Simulation summary

We ran optPBE-vdW on HfZrPtSe6 (P3m1) (+1% biaxial strain in the (0001) plane, other dimensions held) and found that its energy relative to the unstrained cell is 2.103 meV/atom and its mean in-plane stress, positive in tension is 1.369 GPa. We ran SOGGA on ordered InAs0.8Sb0.2 (I-4m2) (+1.6% uniaxial strain along [001]) and found that its energy relative to the unstrained cell is 1.026 meV/atom and its uniaxial stress, positive in tension is 0.724 GPa.